DFT results

(100) silicon with a 2×1 dimer reconstruction and every dimer atom singly H-terminated, etch step (*Si)2(*SiH)Si(NH2) + H2O(g) → (*Si)2Si(NH2)(OH) + *SiH2 (H2O breaking the Si-Si dimer bond), 1.18 nm² surface cell by rev-vdW-DF2//r²SCAN+rVV10 (remark: not checked against measurements) -> adsorption energy of the pre-reaction complex (negative if exothermic) -0.33 eV, reaction energy from separated reactants to product -0.90 eV
SiO₂(101) (α-cristobalite) with 4.9 F nm⁻², ligand transfer F* + AlCl(CH3)2 → CH3* + AlFCl(CH3), which hands CH3 to a top Si atom (originally bonded to 3 O and 1 F), 1.63 nm² surface cell by ωB97M-V//r²SCAN+rVV10 with a CCSD(T) cluster correction (remark: not checked against measurements) -> adsorption energy of the unreacted molecule (negative = exothermic) -0.56 eV, ΔE_rxn (separated reactants → separated products) -0.60 eV, reaction energy before product desorption, relative to the separated reactants -1.22 eV, desorption energy (E_des) of the gas-phase product 0.63 eV